Computed values

Q: What does DFT-HSE06 give for an O vacancy with added H and F near the interface of Al2O3 on GaN(0001) (0.8 Å into the amorphous Al2O3 from interface 1, the Ga face, (0001), of GaN against Al2O3) (remark: one site in one model; a lower structure may be missing; not checked against measurements)?
A: The binding energy (positive if bound) relative to a free H atom and a free F atom (charge +2 before and after) is 8.22 eV, the binding energy (positive if bound) relative to a free H atom and a free F atom (Fermi level at the VBM of GaN) is 8.22 eV and the binding energy (positive if bound) relative to a free H atom and a free F atom (Fermi level at mid-gap of GaN) is 8.22 eV.